Calculated properties

formula & symmetry & method & formation energy per atom [eV per atom] \\
\hline
Mg2CuO2Cl2 & I4/mmm & rev-vdW-DF2 & -1.6 \\